Simulation summary

| formula | system | theory | remark | result |
|---|---|---|---|---|
| amorphous Ga-Zn mixed oxide with a molar Ga-to-Zn ratio of 1:1 | O atom (neighbours Ga at 1.84 Å (which has 4 O), Ga at 1.87 Å (4 O), Zn at 1.98 Å (3 O); 3.26 Å from the defect) at an O vacancy (charge +1; the missing O was bonded to 1 Ga and 2 Zn; nearest metals Zn at 1.6 Å, Zn at 2.0 Å, Ga at 2.8 Å, Ga at 3.2 Å and Ga at 3.4 Å) | HSE06 on r2SCAN geometries | a learned potential made the glass; this form is never the stable one in HSE06 | s contribution to the local spin moment in the PAW sphere 0.005 electrons; atomic p spin population (PAW sphere) 0.036 electrons |
| a-In–Ga–Zn–O with cation ratio In:Ga:Zn = 1:3:6 | Zn atom (neighbours O at 1.88, 1.90, 1.96 and 2.11 Å; nearest metal Zn at 2.89 Å; 4.42 Å from the defect) at interstitial H (charge 0; as H on metal; nearest metals Zn at 1.7 Å, Zn at 1.7 Å, Zn at 2.8 Å, Zn at 3.0 Å and Zn at 3.1 Å) | r2SCAN meta-GGA | a learned potential made the glass; the structure isn't a minimum in HSE06; this form is never the stable one in HSE06 | s contribution to the local spin moment in the PAW sphere -0.006 electrons; atomic p spin population (PAW sphere) 0.006 electrons; local d spin magnetization in the PAW sphere 0.044 electrons |
| amorphous In-Zn oxide (In:Zn = 1:2) | Zn atom (neighbours O at 1.89, 1.94 and 1.98 Å; nearest metal Zn at 2.72 Å; 1.92 Å from the defect) with the most spin in its sphere at an O vacancy (charge +1; the missing O was bonded to 4 Zn; nearest metals Zn at 1.9 Å, Zn at 1.9 Å, Zn at 2.0 Å, Zn at 2.4 Å and Zn at 3.4 Å) | LAK on r2SCAN geometries | a learned potential made the glass; it may ionize in a larger cell; this form is never the stable one in HSE06 | s contribution to the local spin moment in the PAW sphere 0.026 electrons; atomic p spin population (PAW sphere) 0.034 electrons; local d spin magnetization in the PAW sphere 0.011 electrons |
| amorphous Ga2O3 | O atom (neighbours Ga at 1.87 Å (which has 5 O), Ga at 1.89 Å (5 O), Ga at 1.93 Å (3 O); 2.9 Å from the defect) at an O vacancy (charge +1; the missing O was bonded to 3 Ga; nearest metals Ga at 1.6 Å, Ga at 2.8 Å, Ga at 2.9 Å, Ga at 3.2 Å and Ga at 3.3 Å) | LAK on r2SCAN geometries | a learned potential made the glass; this form is never the stable one in HSE06 | s contribution to the local spin moment in the PAW sphere 0.004 electrons; atomic p spin population (PAW sphere) 0.052 electrons |
| amorphous Ga-Zn mixed oxide with a molar Ga-to-Zn ratio of 2:1 | O atom (neighbours Ga at 1.86 Å (which has 3 O), Ga at 1.87 Å (4 O), Ga at 2.06 Å (5 O); 2.69 Å from the defect) at an O vacancy holding one H (charge 0; as H on metal; the missing O was bonded to 2 Ga and 1 Zn; nearest metals Ga at 1.6 Å, Ga at 1.8 Å, Zn at 2.1 Å, Ga at 3.2 Å and Ga at 3.3 Å) | LAK on r2SCAN geometries | a learned potential made the glass; this form is never the stable one in HSE06 | s contribution to the local spin moment in the PAW sphere 0.006 electrons; atomic p spin population (PAW sphere) 0.071 electrons |
| amorphous In-Ga oxide (In:Ga = 1:1) | In atom (neighbours O at 2.07, 2.10, 2.15, 2.21 and 2.21 Å; nearest metal Ga at 3.15 Å; 2.45 Å from the defect) at an O vacancy (charge +1; the missing O was bonded to 3 In and 1 Ga; nearest metals Ga at 2.1 Å, In at 2.1 Å, In at 2.3 Å, In at 2.5 Å and Ga at 3.3 Å) | LAK on r2SCAN geometries | a learned potential made the glass; this form is never the stable one in HSE06 | s contribution to the local spin moment in the PAW sphere 0.005 electrons; atomic p spin population (PAW sphere) -0.001 electrons; local d spin magnetization in the PAW sphere 0.001 electrons |
| low-density a-InGaZnO4 model with ρ = 4.75 g·cm⁻³ | O atom (neighbours Ga at 1.85 Å (which has 4 O), In at 2.20 Å (4 O), In at 2.22 Å (5 O), In at 2.32 Å (4 O); 2.76 Å from the defect) at an O vacancy holding one H (charge 0; as H on metal; the missing O was bonded to 1 In, 1 Ga and 1 Zn; nearest metals In at 1.7 Å, Zn at 2.2 Å, Zn at 3.2 Å, In at 3.4 Å and Ga at 3.4 Å) | HSE06 on r2SCAN geometries | a learned potential made the glass; this form is never the stable one in HSE06 | s contribution to the local spin moment in the PAW sphere 0.006 electrons; atomic p spin population (PAW sphere) 0.042 electrons |
| amorphous In-Ga mixed oxide with a molar In-to-Ga ratio of 1:2 | Ga atom (neighbours O at 1.84, 1.93, 1.93 and 1.95 Å; nearest metal Ga at 3.03 Å; 1.9 Å from the defect) at an O vacancy (charge +1; the missing O was bonded to 1 In and 2 Ga; nearest metals In at 1.9 Å, Ga at 1.9 Å, Ga at 2.3 Å, Ga at 3.1 Å and Ga at 3.7 Å) | r2SCAN meta-GGA | a learned potential made the glass; this form is never the stable one in HSE06 | s contribution to the local spin moment in the PAW sphere 0.045 electrons; atomic p spin population (PAW sphere) 0.048 electrons; local d spin magnetization in the PAW sphere 0.011 electrons |
| amorphous Ga-Zn mixed oxide with a molar Ga-to-Zn ratio of 1:5 | Zn atom (neighbours O at 1.93, 1.95 and 1.96 Å; nearest metal Ga at 2.67 Å; 4.94 Å from the defect) at an O vacancy holding one H (charge 0; as H on metal; the missing O was bonded to 1 Ga and 2 Zn; nearest metals Zn at 1.8 Å, Zn at 2.1 Å, Zn at 2.7 Å, Zn at 2.8 Å and Ga at 2.8 Å) | HSE06 on r2SCAN geometries | a learned potential made the glass; the structure isn't a minimum in HSE06; this form is never the stable one in HSE06 | s contribution to the local spin moment in the PAW sphere 0.051 electrons; atomic p spin population (PAW sphere) 0.054 electrons; local d spin magnetization in the PAW sphere 0.009 electrons |
| a-In–Ga–Zn–O with cation ratio In:Ga:Zn = 1:2:1 | In atom (neighbours O at 2.14, 2.17, 2.19, 2.19 and 2.20 Å; nearest metal Zn at 3.10 Å; 1.94 Å from the defect) at an O vacancy (charge +1; the missing O was bonded to 1 In, 2 Ga and 1 Zn; nearest metals Ga at 1.8 Å, In at 1.9 Å, Ga at 2.5 Å, Zn at 2.6 Å and Ga at 3.8 Å) | HSE06 on r2SCAN geometries | a learned potential made the glass; this form is never the stable one in HSE06 | s contribution to the local spin moment in the PAW sphere 0.038 electrons; atomic p spin population (PAW sphere) 0.033 electrons; local d spin magnetization in the PAW sphere 0.012 electrons |
| amorphous In-Ga-Zn oxide (In:Ga:Zn = 1:3:2) | O atom (neighbours Ga at 1.84 Å (which has 3 O), Ga at 2.04 Å (4 O), Zn at 2.11 Å (5 O), In at 2.34 Å (5 O); 2.87 Å from the defect) at an O vacancy (charge +1; the missing O was bonded to 2 Ga and 1 Zn; nearest metals Ga at 1.8 Å, Ga at 1.8 Å, Zn at 2.1 Å, Ga at 2.9 Å and Zn at 3.5 Å) | LAK on r2SCAN geometries | a learned potential made the glass; this form is never the stable one in HSE06 | s contribution to the local spin moment in the PAW sphere 0.004 electrons; atomic p spin population (PAW sphere) 0.062 electrons |
| a-In–Ga–Zn–O with cation ratio In:Ga:Zn = 2:1:3 | In atom (neighbours O at 2.08, 2.12, 2.15, 2.22 and 2.23 Å; nearest metal Ga at 3.13 Å; 4.61 Å from the defect) at an O vacancy (charge +1; the missing O was bonded to 1 Ga and 2 Zn; nearest metals Ga at 1.7 Å, Zn at 2.0 Å, Zn at 2.1 Å, Zn at 3.0 Å and Ga at 3.5 Å) | HSE06 on r2SCAN geometries | a learned potential made the glass; this form is never the stable one in HSE06 | s contribution to the local spin moment in the PAW sphere 0.003 electrons; atomic p spin population (PAW sphere) 0.001 electrons; local d spin magnetization in the PAW sphere 0.001 electrons |
| amorphous Ga-Zn oxide (Ga:Zn = 1:2) | Zn atom (neighbours O at 1.93, 1.97, 2.07 and 2.07 Å; nearest metal Ga at 2.87 Å; 1.84 Å from the defect) at an O vacancy (charge +1; the missing O was bonded to 2 Ga and 1 Zn; nearest metals Zn at 1.8 Å, Ga at 1.9 Å, Ga at 2.3 Å, Zn at 2.8 Å and Ga at 3.4 Å) | r2SCAN meta-GGA | a learned potential made the glass; it may ionize in a larger cell; this form is never the stable one in HSE06 | s contribution to the local spin moment in the PAW sphere 0.008 electrons; atomic p spin population (PAW sphere) 0.006 electrons; local d spin magnetization in the PAW sphere 0.008 electrons |
| amorphous In-Ga-Zn oxide (In:Ga:Zn = 2:1:2) | In atom (neighbours O at 2.08, 2.09, 2.12, 2.24 and 2.29 Å; nearest metal Zn at 3.15 Å; 4.44 Å from the defect) at an O vacancy (charge +1; the missing O was bonded to 3 In and 1 Ga; nearest metals Ga at 1.8 Å, In at 2.4 Å, In at 2.4 Å, In at 2.5 Å and Ga at 3.6 Å) | LAK on r2SCAN geometries | a learned potential made the glass; this form is never the stable one in HSE06 | s contribution to the local spin moment in the PAW sphere 0.002 electrons; atomic p spin population (PAW sphere) 0.000 electrons; local d spin magnetization in the PAW sphere 0.000 electrons |
| a-In–Ga–Zn–O with cation ratio In:Ga:Zn = 3:1:2 | In atom (neighbours O at 2.02, 2.05, 2.14, 2.25, 2.43 and 2.46 Å; nearest metal Ga at 3.09 Å; 3.33 Å from the defect) at interstitial H (charge 0; as H on metal; nearest metals Zn at 1.7 Å, Zn at 1.9 Å, Zn at 2.7 Å, In at 3.0 Å and Zn at 3.1 Å) | r2SCAN meta-GGA | a learned potential made the glass; the structure isn't a minimum in HSE06; this form is never the stable one in HSE06 | s contribution to the local spin moment in the PAW sphere -0.001 electrons; atomic p spin population (PAW sphere) -0.001 electrons; local d spin magnetization in the PAW sphere 0.000 electrons |
| a-In–Ga–Zn–O with cation ratio In:Ga:Zn = 1:4:1 | Ga atom (neighbours O at 1.87, 1.88, 1.90, 2.01 and 2.21 Å; nearest metal Ga at 3.08 Å; 4.47 Å from the defect) at an O vacancy (charge +1; the missing O was bonded to 1 In and 2 Ga; nearest metals Ga at 1.8 Å, Ga at 2.0 Å, In at 3.1 Å, Ga at 3.2 Å and Zn at 3.3 Å) | LAK on r2SCAN geometries | a learned potential made the glass; this form is never the stable one in HSE06 | s contribution to the local spin moment in the PAW sphere 0.004 electrons; atomic p spin population (PAW sphere) 0.002 electrons; local d spin magnetization in the PAW sphere 0.001 electrons |
| amorphous In-Ga mixed oxide with a molar In-to-Ga ratio of 1:5 | O atom (neighbours Ga at 1.85 Å (which has 3 O), Ga at 1.93 Å (5 O), Ga at 2.04 Å (6 O); 3.45 Å from the defect) at interstitial H (charge 0; as a hydroxyl; nearest metals Ga at 2.1 Å, Ga at 2.4 Å, In at 2.7 Å, Ga at 2.7 Å and Ga at 3.3 Å) | HSE06 on r2SCAN geometries | a learned potential made the glass; this form is never the stable one in HSE06 | s contribution to the local spin moment in the PAW sphere 0.006 electrons; atomic p spin population (PAW sphere) 0.056 electrons |
| amorphous In-Zn oxide (In:Zn = 1:3) | In atom (neighbours O at 2.09, 2.14, 2.20, 2.21 and 2.41 Å; nearest metal Zn at 3.12 Å; 2.09 Å from the defect) at an O vacancy (charge +1; the missing O was bonded to 2 In and 2 Zn; nearest metals Zn at 1.8 Å, In at 2.1 Å, Zn at 2.2 Å, In at 2.9 Å and Zn at 3.0 Å) | HSE06 on r2SCAN geometries | a learned potential made the glass; it may ionize in a larger cell; this form is never the stable one in HSE06 | s contribution to the local spin moment in the PAW sphere 0.047 electrons; atomic p spin population (PAW sphere) 0.032 electrons; local d spin magnetization in the PAW sphere 0.009 electrons |
| a-In–Ga–Zn–O with cation ratio In:Ga:Zn = 2:3:1 | Ga atom (neighbours O at 1.82, 1.84 and 1.94 Å; nearest metal In at 3.14 Å; 1.57 Å from the defect) with the most spin in its sphere at an O vacancy (charge +1; the missing O was bonded to 2 In and 1 Ga; nearest metals Ga at 1.6 Å, In at 2.5 Å, In at 2.6 Å, Zn at 2.9 Å and Ga at 2.9 Å) | r2SCAN meta-GGA | a learned potential made the glass; this form is never the stable one in HSE06 | s contribution to the local spin moment in the PAW sphere 0.102 electrons; atomic p spin population (PAW sphere) 0.097 electrons; local d spin magnetization in the PAW sphere 0.011 electrons |
| amorphous In-Zn mixed oxide with a molar In-to-Zn ratio of 1:1 | In atom (neighbours O at 2.06, 2.08 and 2.23 Å; nearest metal In at 3.13 Å; 1.88 Å from the defect) with the most spin in its sphere at an O vacancy (charge +1; the missing O was bonded to 3 In; nearest metals In at 1.9 Å, In at 2.1 Å, In at 2.7 Å, Zn at 3.0 Å and Zn at 3.3 Å) | LAK on r2SCAN geometries | a learned potential made the glass; this form is never the stable one in HSE06 | s contribution to the local spin moment in the PAW sphere 0.072 electrons; atomic p spin population (PAW sphere) 0.079 electrons; local d spin magnetization in the PAW sphere 0.002 electrons |
| amorphous In-Ga-Zn oxide (In:Ga:Zn = 4:1:1) | In atom (neighbours O at 2.05, 2.09 and 2.14 Å; nearest metal Zn at 3.14 Å; 1.86 Å from the defect) with the most spin in its sphere at an O vacancy holding one H (charge 0; as H on metal; the missing O was bonded to 1 In and 2 Ga; nearest metals In at 1.9 Å, Zn at 2.0 Å, In at 2.4 Å, In at 2.5 Å and Ga at 3.4 Å) | r2SCAN meta-GGA | a learned potential made the glass; the structure isn't a minimum in HSE06; this form is never the stable one in HSE06 | s contribution to the local spin moment in the PAW sphere 0.113 electrons; atomic p spin population (PAW sphere) 0.093 electrons; local d spin magnetization in the PAW sphere -0.001 electrons |
| a-In–Ga–Zn–O with cation ratio In:Ga:Zn = 1:1:4 | Zn atom (neighbours O at 2.02, 2.03, 2.03 and 2.07 Å; nearest metal Zn at 2.88 Å; 1.96 Å from the defect) at an O vacancy (charge +1; the missing O was bonded to 1 Ga and 2 Zn; nearest metals Ga at 1.8 Å, Zn at 2.0 Å, Zn at 2.3 Å, Zn at 3.1 Å and Zn at 3.1 Å) | LAK on r2SCAN geometries | a learned potential made the glass; this form is never the stable one in HSE06 | s contribution to the local spin moment in the PAW sphere 0.003 electrons; atomic p spin population (PAW sphere) 0.008 electrons; local d spin magnetization in the PAW sphere 0.015 electrons |
| amorphous Ga-Zn mixed oxide with a molar Ga-to-Zn ratio of 5:1 | O atom (neighbours Ga at 1.83 Å (which has 4 O), Ga at 1.88 Å (4 O), Ga at 1.94 Å (3 O); 2.7 Å from the defect) at an O vacancy (charge +1; the missing O was bonded to 3 Ga; nearest metals Ga at 1.8 Å, Ga at 1.9 Å, Ga at 2.9 Å, Zn at 3.7 Å and Ga at 3.7 Å) | HSE06 on r2SCAN geometries | a learned potential made the glass; this form is never the stable one in HSE06 | s contribution to the local spin moment in the PAW sphere 0.010 electrons; atomic p spin population (PAW sphere) 0.041 electrons |
| amorphous In-Ga-Zn oxide (In:Ga:Zn = 1:1:2) | Ga atom (neighbours O at 1.84, 1.87, 1.88 and 1.92 Å; H at 1.96 Å; nearest metal Ga at 2.80 Å; 1.96 Å from the defect) at interstitial H (charge 0; as H on metal; nearest metals Zn at 1.7 Å, Ga at 2.0 Å, Zn at 2.3 Å, Ga at 2.5 Å and Ga at 3.4 Å) | LAK on r2SCAN geometries | a learned potential made the glass; the structure isn't a minimum in HSE06; this form is never the stable one in HSE06 | s contribution to the local spin moment in the PAW sphere -0.007 electrons; atomic p spin population (PAW sphere) -0.003 electrons; local d spin magnetization in the PAW sphere 0.015 electrons |